Computed values

With SevenNet-l3i5 (machine-learned potential), we obtain for tetragonal Ba2CaCu2ZnO6 in P4/mmm, tetragonal a G_Hill of 35.19 GPa, an isotropic Young's modulus in the Voigt–Reuss–Hill (VRH) scheme of 91.29 GPa, a stiffness matrix element C11 of 160.0 GPa, a stiffness matrix element C12 of 70.16 GPa, a stiffness matrix element C13 of 28.43 GPa and a stiffness matrix element C33 of 119.5 GPa.
Calculations on tetragonal CaCu2P2 in P4/nmm, tetragonal with MACE-MPA-0 (machine-learned potential) yield a G_Hill of 24.81 GPa, an isotropic Young's modulus in the Voigt–Reuss–Hill (VRH) scheme of 67.76 GPa, a stiffness matrix element C11 of 128.7 GPa, a stiffness matrix element C12 of 54.27 GPa, a stiffness matrix element C13 of 64.84 GPa and a stiffness matrix element C33 of 131.7 GPa.